DFT results

DFT (r2SCAN) run on hexagonal Y10In3Sn3 [P-62m, No. 189], neutral In-site vacancy, 32 atoms/cell finished: N(E) within ~0.4 eV of E_F = 0.723 states/eV per atom
HSEsol run on Ti2Pd2Ni2InAl [P-4m2], Fe substituting for Pd, 1 in 8 finished: N(E) within ~0.4 eV of E_F = 0.514 states/eV per atom
r2SCAN+D3(BJ) run on hexagonal Sb2Te, Lu atom occupying a Sb lattice site (site 1 of 3), 1-in-24 replacement finished: N(E) within ~0.4 eV of E_F = 0.222 states/eV per atom
HISS run on rhombohedral CaMg2Pt9 [R-3m, No. 166], neutral Pt-site vacancy (6-fold site), 36 atoms/cell finished: N(E) within ~0.4 eV of E_F = 0.461 states/eV per atom
SOGGA run on TiMoC2 [R3m], Si substituting for C (site 2 of 2), 7.14% Si finished: N(E) within ~0.4 eV of E_F = 0.146 states/eV per atom
OFR2 run on cubic Pt7In [Fm-3m, No. 225], Ge atom occupying an In lattice site, 1-in-4 replacement finished: N(E) within ~0.4 eV of E_F = 1.023 states/eV per atom
DFT (PBEsol) run on tetragonal CrCo2Ni9 [P4/mmm, No. 123], W atom occupying a Cr lattice site, 1-in-4 replacement finished: N(E) within ~0.4 eV of E_F = 1.369 states/eV per atom, spin polarisation near the Fermi level = -40.03 %, net μ_spin per cell = 35.46 μB, max. atomic spin moment m_s = 1.794 μB
MS-PBEl run on rhombohedral Au2GeSb [R-3m, No. 166], neutral Sb-site vacancy, 28 atoms/cell (remark: doubtful: the cell's symmetry or starting geometry may have kept it from a lower structure) finished: N(E) within ~0.4 eV of E_F = 0.501 states/eV per atom
DFT (PBEsol) run on hexagonal Zr5Pb3Se [P6_3/mcm, No. 193] finished: N(E) within ~0.4 eV of E_F = 0.519 states/eV per atom
DFT (PBEsol) run on monoclinic Ru2NiAgAl6 [C2, No. 5], Zn atom occupying an Al lattice site (site 4 of 6), 1-in-18 replacement finished: N(E) within ~0.4 eV of E_F = 0.241 states/eV per atom
WC run on tetragonal Sc5SiS4 [I4/m, No. 87] finished: N(E) within ~0.4 eV of E_F = 0.432 states/eV per atom
DFT-LDA run on monoclinic Pt3S3TeSe2 [Cm, No. 8] finished: N(E) within ~0.4 eV of E_F = 0.221 states/eV per atom
hybrid DFT (HSE06) run on orthorhombic Sr2Pt4Al3Si [C222, No. 21], Cd atom occupying an Al lattice site (4-fold site), 1-in-9 replacement finished: N(E) within ~0.4 eV of E_F = 0.337 states/eV per atom
hybrid DFT (HSE06) run on orthorhombic Si4C3Ge [Pmn2_1, No. 31], neutral Ge-site vacancy, 32 atoms/cell finished: N(E) within ~0.4 eV of E_F = 0.094 states/eV per atom
r2SCAN+SOC run on tetragonal BaCaMg [I4mm, No. 107], Zn atom occupying a Mg lattice site, 1-in-9 replacement finished: N(E) within ~0.4 eV of E_F = 1.015 states/eV per atom
HSE12 run on monoclinic Fe3Co2Ni7 [Pm, No. 6], Zn atom occupying a Ni lattice site (site 3 of 4), 1-in-14 replacement (remark: doubtful: the cells may be in different spin or electronic states, so their differences needn't come from the stated change) finished: N(E) within ~0.4 eV of E_F = 0.179 states/eV per atom, spin polarisation near the Fermi level = -3.41 %, net μ_spin per cell = 36.75 μB, max. atomic spin moment m_s = 3.455 μB
r2SCAN+D3(BJ) run on orthorhombic TaWMo2Se8 [Imm2, No. 44], Al atom occupying a Mo lattice site, 1-in-4 replacement (remark: doubtful: the cells may differ in a second way, such as a distortion that only some of them made, so their differences needn't come from the stated change) finished: N(E) within ~0.4 eV of E_F = 0.478 states/eV per atom
AM05 run on TiRhCu4 [F-43m], Hf substituting for Ti, 1 in 4 finished: N(E) within ~0.4 eV of E_F = 0.637 states/eV per atom
r2SCAN+rVV10 run on orthorhombic ZrTiGeSi3 [C222_1, No. 20], neutral Si-site vacancy (10-fold site), 36 atoms/cell finished: N(E) within ~0.4 eV of E_F = 0.399 states/eV per atom
DFT-LDA run on β-MoGe2, Cd atom occupying a Mo lattice site, 1-in-9 replacement finished: N(E) within ~0.4 eV of E_F = 0.283 states/eV per atom
DFT (r2SCAN) run on tetragonal LaRh2GaGe [I4mm, No. 107], Al atom occupying a Ga lattice site, 1-in-5 replacement finished: N(E) within ~0.4 eV of E_F = 0.476 states/eV per atom
r2SCAN+SOC run on hexagonal Zr4GaSnC2 [P-6m2, No. 187] finished: N(E) within ~0.4 eV of E_F = 0.304 states/eV per atom
r2SCAN+D3(BJ)-ATM+SOC run on Cu3Au-type VIr3, Cu atom occupying an Ir lattice site, 1-in-24 replacement finished: N(E) within ~0.4 eV of E_F = 0.659 states/eV per atom
DFT (PBEsol) run on tetragonal Cu5S4 [I-42m, No. 121], neutral Cu-site vacancy (site 2 of 3), 36 atoms/cell finished: N(E) within ~0.4 eV of E_F = 0.672 states/eV per atom
DFT-LDA run on Pd6Sb2P [P31m] finished: N(E) within ~0.4 eV of E_F = 0.550 states/eV per atom
rVV10 run on 1T-ZrTe2 [P-3m1], Ir substituting for Zr, 1 in 9 finished: N(E) within ~0.4 eV of E_F = 0.303 states/eV per atom
BEEF-vdW run on tetragonal Sc3PdAg2 [P4/mmm, No. 123], neutral Sc-site vacancy (14-fold site), 24 atoms/cell finished: N(E) within ~0.4 eV of E_F = 0.979 states/eV per atom
vdW-DF-cx run on β-LiPb [Pm-3m], Ni substituting for Li, 12.5% Ni (remark: doubtful) finished: N(E) within ~0.4 eV of E_F = 0.446 states/eV per atom
BEEF-vdW run on monoclinic TaW3Se5Te3 [Pm, No. 6], neutral Te-site vacancy (next to 3 W), 24 atoms/cell finished: N(E) within ~0.4 eV of E_F = 0.374 states/eV per atom
hybrid DFT (HSE06) run on hexagonal LaNi6Ge4 [P-6m2, No. 187], Zn atom occupying a Ge lattice site (9-fold site), 1-in-12 replacement finished: N(E) within ~0.4 eV of E_F = 0.413 states/eV per atom
rVV10 run on Ge5Te6 [C2/m], neutral H interstitial, 33-atom cell finished: N(E) within ~0.4 eV of E_F = 0.435 states/eV per atom
DFT (r2SCAN) run on rhombohedral MgSc4Ag2Zn [R-3m, No. 166] finished: N(E) within ~0.4 eV of E_F = 0.876 states/eV per atom